{"formula": "TaLaP2", "sg": "R-3m, rhombohedral", "xc": "r²SCAN-L", "DOS within ~0.2 eV of EF [states/eV per atom]": 0.390, "⟨vF⟩ [10⁵ m/s]": 4.255}
{"formula": "Ni7Sn", "sg": "P-6m2", "case": "-3.6% biaxial strain in the (0001) plane", "xc": "PBEsol", "total magnetic moment per atom [μ_B/atom]": 0.23}
{"formula": "CuAgCdSnSe2Te2", "sg": "P1", "xc": "PBEsol", "remark": "doubtful: the gap is so narrow that the bands may be crossed or inverted", "calculated lowest direct bandgap [eV]": 0.025}
{"formula": "InLiGeSe4", "sg": "I-4, tetragonal", "xc": "WC", "elastic stiffness constant C13 [GPa]": 25.68, "elastic stiffness constant C33 [GPa]": 45.46, "elastic stiffness constant C44 [GPa]": 23.43, "VRH Poisson's ratio": 0.275, "speed of sound (longitudinal, polycrystalline) [km/s]": 3.276, "isotropic aggregate VS [km/s]": 1.825}
{"formula": "WHfO5", "sg": "C2/m, monoclinic", "case": "71% unlike-species pairs, Cm ordering", "xc": "r²SCAN", "remark": "doubtful", "energy relative to the Pm ordering [meV/atom]": -44.42}
{"formula": "FeCaSrN2", "sg": "C2/m, monoclinic", "case": "-1.5% uniaxial strain parallel to [100]", "xc": "HSE06", "calculated band gap Eg [eV]": 2.06}
{"formula": "CsRhS2", "sg": "R3m", "xc": "MACE-MPA-0 (machine-learned potential)", "elastic stiffness constant C44 [GPa]": 25.85, "VRH Poisson's ratio": 0.278, "speed of sound (longitudinal, polycrystalline) [km/s]": 4.557, "isotropic aggregate VS [km/s]": 2.528, "Debye temperature ΘD from the average sound velocity [K]": 292.1}
{"formula": "Cu2InSn", "sg": "Pmc21", "xc": "r²SCAN+SOC", "remark": "doubtful", "DOS within ~0.2 eV of EF [states/eV per atom]": 0.325}
{"formula": "Ti2TaMoCo12", "sg": "Fmm2", "case": "at 2.5 GPa", "xc": "MACE-MPA-0 (machine-learned potential)", "atomic volume [Å^3/atom]": 11.7}
{"formula": "Si3NbO8", "sg": "Cmmm", "xc": "HSE06", "remark": "doubtful: it includes the strain energy of another functional's geometry", "ΔEf [eV/atom]": -1.88}
{"formula": "ZnCoFe", "sg": "P6_3/mmc, hexagonal", "case": "same cell size and shape as FeCoSi", "xc": "PBEsol", "DOS within ~0.2 eV of EF [states/eV per atom]": 0.775, "spin polarisation in the vicinity of the Fermi level [%]": -47.18, "highest spin moment of any atom [μ_B]": 2.361}
{"formula": "La4Sr4Sb3As", "sg": "Amm2, orthorhombic", "xc": "MACE-MPA-0 (machine-learned potential)", "atomic volume [Å^3/atom]": 33.8}